DFT results

Calculations on Si2 Ta1 Zr1 in Pmm2 (pressure: 2.5 GPa) with r²SCAN yield an a-axis length of 4.708 Å, a cell length b of 7.558 Å, a length of lattice vector c of 7.415 Å, a ρ of 8.266 g/cm³, a mean nearest-neighbour distance of 2.613 Å and an average first-shell bond length around the Zr site of 2.915 Å.
With PBEsol, we obtain for ordered Si₀.₅Ge₀.₅ in Ama2 (under uniaxial strain of +2% in the [010] direction) an a-axis length of 3.911 Å, a cell length b of 11.33 Å, a length of lattice vector c of 7.817 Å, a ρ of 3.864 g/cm³, a mean nearest-neighbour distance of 2.389 Å and a shortest Si–X distance (X in the first shell) of 2.374 Å.
Calculations on SrFe2As2O8 in R-3 with PBE+U yield an a-axis length of 5.071 Å and a length of lattice vector c of 22.98 Å.
Calculations on Ti2PtPdSi2 in Pmn21 with r²SCAN yield an a-axis length of 3.785 Å, a cell length b of 6.346 Å, a length of lattice vector c of 7.366 Å, a ρ of 8.511 g/cm³, a mean nearest-neighbour distance of 2.479 Å and a shortest Si–X distance (X in the first shell) of 2.396 Å.
Calculations on Al1 Co2 Nb1 in P4/mmm with PBE yield an a-axis length of 2.795 Å, a length of lattice vector c of 6.577 Å, a ρ of 7.684 g/cm³ and a mean nearest-neighbour distance of 2.523 Å.
Calculations on Ge1 Si5 W3 in Fmm2 (pressure: 8 GPa) with r²SCAN yield an a-axis length of 4.519 Å, a cell length b of 13.55 Å, a length of lattice vector c of 7.789 Å, a ρ of 10.64 g/cm³, a mean nearest-neighbour distance of 2.570 Å and a shortest Si–X distance (X in the first shell) of 2.556 Å.
Calculations on Hf2 Se6 Ti1 in R-3 (under uniaxial strain of +1.2% in the [11-20] direction) with PBE+D3(BJ) yield an a-axis length of 6.322 Å, a length of lattice vector c of 17.96 Å, a ρ of 6.991 g/cm³, a mean nearest-neighbour distance of 2.598 Å, a shortest Ti–X distance (X in the first shell) of 2.580 Å and a maximum first-shell Ti–neighbour separation r_max of 2.588 Å.
With PBEsol, we obtain for Co3 Mg1 Ni3 Sn6 in Cmm2 an a-axis length of 5.296 Å, a cell length b of 9.160 Å, a length of lattice vector c of 8.448 Å, a ρ of 8.829 g/cm³, a mean nearest-neighbour distance of 2.632 Å and a shortest Ni–X distance (X in the first shell) of 2.592 Å.
Calculations on ordered AlW₀.₅Mo₀.₅ in C2/m (-1% biaxial strain parallel to (001)) with r²SCAN yield an a-axis length of 5.380 Å, a cell length b of 8.452 Å, a length of lattice vector c of 2.724 Å, a ρ of 9.275 g/cm³, a mean nearest-neighbour distance of 2.677 Å and a shortest W–X distance (X in the first shell) of 2.677 Å.
With PBEsol, we obtain for Co2 Zr1 in Fd-3m an a-axis length of 6.803 Å, a ρ of 8.824 g/cm³ and a mean nearest-neighbour distance of 2.543 Å. In experiments on it, a = 6.935 Å (MgCu2 type) and the density is 8.46 g/cm³.
With PBE, we obtain for GeSb2Se4 in I-4m2 an a-axis length of 5.732 Å, a length of lattice vector c of 11.33 Å, a ρ of 5.639 g/cm³ and a mean nearest-neighbour distance of 2.835 Å.
Calculations on SnGe3 in P3m1 with LDA yield an a-axis length of 4.122 Å, a length of lattice vector c of 13.57 Å, a ρ of 5.598 g/cm³ and a mean nearest-neighbour distance of 2.498 Å.
With PBE, we obtain for Al3 Ga3 N5 P1 in P3m1 (under uniaxial strain of +1% in the [1-100] direction) an a-axis length of 3.289 Å, a length of lattice vector c of 16.15 Å, a ρ of 4.319 g/cm³, a mean nearest-neighbour distance of 1.977 Å, a shortest P–X distance (X in the first shell) of 2.224 Å and a maximum first-shell P–neighbour separation r_max of 2.390 Å.
With r²SCAN, we obtain for H1 La1 O2 in P2₁/m (-1.5% biaxial strain parallel to (001)) an a-axis length of 4.376 Å, a cell length b of 3.876 Å, a length of lattice vector c of 6.469 Å, a ρ of 5.432 g/cm³, a mean nearest-neighbour distance of 1.675 Å and a shortest H–X distance (X in the first shell) of 0.967 Å. When unstrained H1 La1 O2 (monoclinic, P21/m) is measured, the density is 5360 kg/m³.
Calculations on ordered TiSi₀.₇₅Ge₀.₂₅ in P2/m with PBEsol yield an a-axis length of 4.281 Å, a cell length b of 3.614 Å, a length of lattice vector c of 7.539 Å, a ρ of 4.970 g/cm³, a mean nearest-neighbour distance of 2.599 Å and a conventional unit cell angle β of 93.82 degrees.
Calculations on YSc2Al2N5 in R3m (at 1.5 GPa) with PBE yield an a-axis length of 3.141 Å, a length of lattice vector c of 38.09 Å, a ρ of 4.636 g/cm³, a mean nearest-neighbour distance of 2.184 Å, a shortest Al–X distance (X in the first shell) of 2.127 Å and a maximum first-shell Al–neighbour separation r_max of 2.139 Å.
Calculations on As2 In3 Sb1 in I-4m2 with r²SCAN yield an a-axis length of 4.439 Å, a length of lattice vector c of 18.70 Å, a ρ of 5.553 g/cm³ and a mean nearest-neighbour distance of 2.692 Å.
With LDA, we obtain for Bi2SbS3 in P-3m1 an a-axis length of 4.382 Å, a length of lattice vector c of 8.302 Å, a ρ of 7.649 g/cm³, a mean nearest-neighbour distance of 2.874 Å, a shortest Sb–X distance (X in the first shell) of 2.857 Å and a maximum first-shell Sb–neighbour separation r_max of 2.857 Å.
Calculations on ordered Cd₀.₅Zn₀.₅F₂ in Cmmm (pressure: 6 GPa) with PBEsol yield an a-axis length of 6.816 Å, a cell length b of 6.842 Å, a length of lattice vector c of 3.268 Å, a ρ of 5.531 g/cm³, a mean nearest-neighbour distance of 2.022 Å and a shortest F–X distance (X in the first shell) of 1.950 Å.
Calculations on Ag1 F1 Lu1 P1 in R3m with PBE+D3(BJ) yield an a-axis length of 4.104 Å, a length of lattice vector c of 13.47 Å, a ρ of 8.436 g/cm³, a mean nearest-neighbour distance of 2.432 Å, a shortest F–X distance (X in the first shell) of 2.419 Å and a maximum first-shell F–neighbour separation r_max of 2.419 Å.
Calculations on ordered HgS₀.₅Te₀.₅ in P3m1 (+2% biaxial strain parallel to (0001)) with r²SCAN yield an a-axis length of 4.517 Å, a length of lattice vector c of 14.24 Å, a ρ of 7.404 g/cm³, a mean nearest-neighbour distance of 2.678 Å, a shortest Te–X distance (X in the first shell) of 2.811 Å and a maximum first-shell Te–neighbour separation r_max of 2.850 Å.
With LDA, we obtain for Mg2 O3 Zn1 in P-3m1 (-1.2% biaxial strain parallel to (0001)) an a-axis length of 2.927 Å, a length of lattice vector c of 7.271 Å, a ρ of 4.985 g/cm³, a mean nearest-neighbour distance of 2.070 Å, a shortest Mg–X distance (X in the first shell) of 2.060 Å and a maximum first-shell Mg–neighbour separation r_max of 2.076 Å.
Calculations on As1 Cl1 Ti1 in P3m1 (-0.5% biaxial strain parallel to (0001)) with PBE+D3(BJ) yield an a-axis length of 3.439 Å, a length of lattice vector c of 5.928 Å, a ρ of 4.327 g/cm³, a mean nearest-neighbour distance of 2.497 Å, a shortest As–X distance (X in the first shell) of 2.473 Å and a maximum first-shell As–neighbour separation r_max of 2.473 Å.
With PBEsol, we obtain for ordered Sn₀.₅Si₀.₅O₂ in Pc an a-axis length of 5.231 Å, a cell length b of 5.325 Å, a length of lattice vector c of 9.097 Å, a ρ of 3.375 g/cm³, a mean nearest-neighbour distance of 1.686 Å and a conventional unit cell angle β of 125.1 degrees.